When HfSi2C3 in P6_3mc, #186 is calculated with HSE, the theoretical band gap is 1.7 eV.

When MoCo9 in P-6m2, #187 (under biaxial strain of +0.8% in the (0001) plane) is calculated with GGA-PBEsol, the atomic volume is 11 Å³/atom.

When Hf3TiO8 in Pm-3m, #221 is calculated with r²SCAN, the D_calc is 9.551 g/cm3, the mean NN distance is 2.139 Å, the cell length a is 4.982 Å and the average nearest-neighbor distance at the 8-coordinate Ti site is 2.130 Å.

We ran DFT-LDA on AgCuCl2 in P3m1, #156 and found that its atomic volume is 20 Å³/atom.

We ran r²SCAN on Hf3SnO8 in P-43m, #215 (remark: without LO-TO splitting) and found that its highest phonon wavenumber at q = 0 (without LO–TO splitting) is 735 1/cm.

We ran RPBE on L12 PtAu3 in Pm-3m, #221 (+0.5% uniaxial strain parallel to [111]) (remark: doubtful: the k-mesh, or the interpolation on it, may be too coarse) and found that its N(E) within ~0.2 eV of E_F is 0.468 states/eV per atom and its average electron speed at the Fermi level is 6.779 10⁵ m/s.

We ran GGA-PBEsol on TiZrO4 in R-3m, #166 (P = 3 GPa) and found that its hole effective mass (harmonic mean over directions) is 0.639 m0.

We ran GGA-PBE on NaAuSe in Cmme, #67 and found that its atomic volume is 33 Å³/atom.

When MgZnHf2O6 in R3 is calculated with MACE-MPA-0 (machine-learned potential), the heat of formation is -3.0 eV/atom.

When SrCaFeNbO6 in F-43m is calculated with GGA-PBE (remark: doubtful: the run may have ended in a false, metastable or unconverged electronic or spin state), the atomic volume is 12 Å³/atom.

When altaite (lead telluride) is calculated with GGA-PBE, the cell length a is 6.569 Å, the D_calc is 7.845 g/cm3 and the mean NN distance is 3.285 Å. Experiment gives it a = 6.45 Å (cubic NaCl type, 300 K) and a density of 8.16 g/cm³ (300 K).

We ran PET-OMat-S (machine-learned potential) on AgY2Ge2 in P4/mbm, #127 and found that its wavenumber of the lowest-lying optical phonon at the Brillouin zone centre (negative if imaginary) is 46.65 1/cm.

When W4MoN5 in Cm is calculated with GGA-PBE, the atomic volume is 10 Å³/atom.

We ran GGA-PBE on Si2GeSn in P3m1, #156 (-3% uniaxial strain parallel to [11-20]) and found that its N(E) within ~0.2 eV of E_F is 0.077 states/eV per atom.

We ran RPBE on Sr4CuCoN4 in C2/m (remark: doubtful: the gap is so narrow that the bands may be crossed or inverted) and found that its theoretical band gap is 0.1 eV.

When Sn5Si3 in P-43m, #215 is calculated with GGA-PBE, the atomic volume is 30 Å³/atom.

When Sb2Te3 in Pnma (+3% biaxial strain in the (100) plane) is calculated with PBE+D3(BJ), the maximum first-shell Te–neighbour separation r_max is 3.376 Å and the lattice strain Δd/d_0 of the (100) planes is -2.954 %.

When cristobalite-like boron phosphate is calculated with GGA-PBE, the m_e* is 0.58 m0.

We ran GGA-PBEsol on Ge2Si in P3m1, #156 (remark: doubtful: the k-points may have missed a band edge, or a crossing of bands) and found that its m_e* is 0.30 m0.

When Sr2RuTaO6 in P4/mmm (+1.6% biaxial strain in the (001) plane) is calculated with r²SCAN, the atomic volume is 13 Å³/atom.

We ran GGA-PBE on ceria (CeO2) in Fm-3m, #225 (+4.5% uniaxial strain parallel to [111]) and found that its cell length a is 5.494 Å, its D_calc is 6.911 g/cm3, its mean NN distance is 2.347 Å, its minimum first-shell distance around O is 2.347 Å, its maximum first-shell O–neighbour separation r_max is 2.472 Å and its average strain perpendicular to the loading direction is -1.484 %. Experimentally, unstrained CeO2 (Fm-3m) has a density of 7.216 g/cm³ (X-ray diffraction). Experimentally, unstrained CeO2 (fluorite, Fm-3m) has a = 5.411 Å (powder, after six TPR/OSC redox cycles, XRD).

We ran GFN1-xTB (tight binding) on SnGe3 in P6_3mc, #186 (+1.5% uniaxial strain parallel to [0001]) and found that its strain energy per atom is 1.630 meV atom⁻¹ and its uniaxial stress (+ tensile, − compressive) is 1.260 GPa.

We ran PET-MAD-S 1.6 (machine-learned potential) on Ru2Pb3 in P-4c2, #116 and found that its heat of formation is 0.3 eV/atom.

When Hg3SSeTe in P3m1, #156 (under biaxial strain of +1.6% in the (0001) plane) is calculated with PET-OMat-S (machine-learned potential), the strain energy per atom is 3.384 meV atom⁻¹ and the half-trace of the in-plane stress tensor (compression negative) is 1.076 GPa.